PBEsol on HSE06 geometries run on aluminum nitride, titanium-zirconium pair (Ti_Al–Zr_Al), charge +1, spin 1/2, about Cs symmetry, nucleus: N with 3 Al at 1.88 to 1.93 Å, 1 Ti at 2.05 Å and 1 Zr at 2.87 Å, 2.05 Å from the atom with the most spin finished: a_iso(¹⁴N) = -2.65 MHz, ¹⁴N anisotropic hyperfine constant b (A∥ = a + 2b) = 1.77 MHz, e²Qq/h (¹⁴N) = -0.51 MHz, net spin within the atom's Voronoi cell = 0.044 electrons
PBE0-D3(BJ)//ωB97X-D3(BJ) run on gas-phase formation of SiHBr3 and SiBr(CH3)3 from SiBr4 and SiH(CH3)3 via ligand exchange (remark: not checked against measurements) finished: enthalpy of activation at 298 K (singlet pathway, from separated reactants) = 144.1 kJ/mol
DFT-LDA run on antipolar orthorhombic (Pbca) ZrO2 doped with 6.25 cat.% Pr, charge-compensated by oxygen vacancies on 1.56% of the O sites, zero pressure, one Zr30Pr2O63 SQS (remark: not checked against measurements) finished: relative energy with respect to the ferroelectric Pca2_1 phase = -6.8 meV per formula unit
hybrid DFT (HSE06) run on vanadium on Mo's site beside O on Te's site in free-standing monolayer 2H-MoTe2 (remark: a hybrid suits the metal reservoir poorly; a lower bound, as the guest's own compounds aren't counted; not checked against measurements) finished: neutral defect formation energy under Mo-rich conditions (V referenced to bcc V, O to O2 gas) = -2.19 eV, neutral defect formation energy under Te-rich conditions (V referenced to bcc V, O to O2 gas) = -2.69 eV
rev-vdW-DF2 run on Au(111) (clean), band of the Au-Si stretch of Si bonded to Au and three C (mixed with the skeletal bend at Si bonded to Au and three C; one mode per cell) at the reacting site after the step SiMe3(NMe2) → SiMe3* + NMe2*, 1.2 nm² surface cell (remark: the real surface's full reconstruction is left out; the product may have lower forms) finished: mean bond distance of the stretching bonds = 2.425 Å
DFT (r2SCAN) run on a-GaZnO (Ga:Zn = 1:5), O atom (bonded to 4 Zn; to 5 Zn without the defect; 3.16 Å from the defect) at an O vacancy (charge +2; the missing O was bonded to 1 Ga and 2 Zn; nearest metals Ga at 2.4 Å, Zn at 2.7 Å, Zn at 2.7 Å, Zn at 2.7 Å and Zn at 2.8 Å) (remark: not checked against measurements; a learned potential made the glass; without the cell's charged background, about 0.2 eV higher per unit of positive charge; with the core hole its sign may differ) finished: O 1s BE shift (initial state only) vs. mean O BE of the defect-free film = -0.39 eV, O 1s binding energy shift in the initial-state approximation, relative to the same atom without the defect = 0.10 eV
DD-r2SCAN run on quartz (silicon dioxide) (P3221), zirconium-lithium pair (Zr_Si–Li_i), total spin moment of 1 μB in the 0 charge state and 0 μB in the -1 charge state finished: acceptor level (0/1-) above Ev = 8.47 eV, acceptor level (0/1-) below Ec = 2.11 eV
r2SCAN+rVV10 run on Si0.5Ge0.5(100)-(2×1), with one Cl on each dimer atom, etch step H(g) → H (on its neighbour Si), with the surface's Si-Si parted (the first reaction of H• near the Si-Si back bond of (*Ge)(*GeCl)(*Si)SiCl), 1.22 nm² cell (remark: one random arrangement of the alloy; the saddle may be that of another motion) finished: zero-point vibrational energy correction to the barrier from the adsorbed state = 0.01 eV, ZPE(TS) − ZPE(separated reactants) = 0.04 eV
DFT (r2SCAN) run on a-InZnO (In:Zn = 1:5), Zn atom (bonded to 4 O; 3.85 Å from the defect) (the higher in coupling of 2 such) at two interstitial H from a split H2 (charge 0; as one H on metal and a hydroxyl; the metals nearest to either H are Zn at 1.6 Å, Zn at 2.4 Å, Zn at 2.5 Å, In at 2.6 Å and In at 2.7 Å) (remark: such values missed their lab check; a learned potential made the glass; includes a lasting rearrangement of the glass) finished: electric quadrupole interaction constant C_Q(⁶⁷Zn) = 41.0 MHz, quadrupolar asymmetry parameter ηQ = 0.47
DFT (r2SCAN) run on W on Ga's site with added H near the interface of amorphous Al2O3 on β-Ga2O3(-201), 0.3 Å on the β-Ga2O3 side of interface 1 (remark: one site in one model; one charge is only metastable; includes a wider rearrangement of the stack; not checked against measurements) finished: charge transition level (CTL) 0/-1 with the β-Ga2O3 VBM set to zero = 4.21 eV
B3LYP-D4/C-PCM with no outer waters run on [Pt(C2H6NO)(H2O)2]⁺(aq), square planar, singlet, ligand bound by 1 alcohol O and 1 amine N; ligand, in any protonation state: ethanolamine finished: length of the Pt–O bond to the ligand's alcohol group = 1.982 Å, d(Pt–N_amine) = 2.026 Å, d_min(Pt–OH2) = 2.103 Å, maximum Pt–O(water) bond length = 2.112 Å
HSE06+D3(BJ) run on an O vacancy near the interface of amorphous Al2O3 on SnO(001), 6.1 Å into the amorphous Al2O3 from interface 2, at a site bonded to 3 Al (remark: one site in one model; one charge is only metastable; not converged with the cell's size; a lower structure may be missing; this method missed its lab check; includes rebonding) finished: configuration-coordinate difference ΔQ between the +2 and 0 charge states = 11.6 amu^½ Å
DFT (r2SCAN) run on excess argon atom in a-TaN, in one cell, at the highest saddle of the easiest endless path, with nearby atoms Ta 2.41, Ta 2.43, N 2.45, Ta 2.47, N 2.48, N 2.56, Ta 2.57, N 2.60 Å away, without zero-point energy (remark: not checked against measurements; a saddle's energy may be too low, if the glass itself settled; for H in metallic glasses such barriers are mostly above the measured ones; a learned potential made the glass) finished: activation energy for permeation per atom, referenced to gaseous Ar = 8.68 eV, activation energy for diffusion = 5.34 eV
DD-PBE0 on HSE06 geometries run on α-aluminum oxide (R-3c), chlorine-silicon pair (Cl_O–Si_Al), charge +1, spin 1/2, about C1 symmetry, nucleus: O with 3 Al at 1.81 to 1.92 Å, 2.46 Å from the atom with the most spin (remark: this charge is never the stable one) finished: ¹⁷O Fermi contact term = -47.5 MHz, ¹⁷O anisotropic HFCC A_aniso (A∥ = A_iso + 2A_aniso) = -8.25 MHz, ¹⁷O quadrupole coupling constant = 2.93 MHz, net spin within the atom's Voronoi cell = 0.064 electrons
DD-RSH-CAM run on wurtzite BeO (P63mc), Au on Be's site (remark: spin-orbit coupling matters here, and is left out; less sure for a partly filled d or f shell; the host's gap may be too wide; this method missed its lab check) finished: double donor level (2+/1+) above Ev = 2.02 eV, double donor level (2+/1+) below Ec = 9.65 eV, donor level (1+/0) above Ev = 3.73 eV, donor level (1+/0) below Ec = 7.94 eV, acceptor level (0/1-) above Ev = 4.64 eV, acceptor level (0/1-) below Ec = 7.02 eV
rev-vdW-DF2 run on SiCl4* → SiCl3* + Cl* over RuSi(110) in the CsCl structure type, Ru/Si-terminated, carrying 16.5 Ru/nm², supercell area of 0.97 nm² (remark: this method missed its lab check on clean surfaces' barriers; the program warned about an electronic state; the saddle is mainly another motion than the bond's breaking; DFT didn't follow the whole path; further bonds break past the saddle) finished: activation energy (Ea) relative to the adsorbed reactant state = 0.07 eV, transition-state energy relative to the gas-phase reactant = -0.62 eV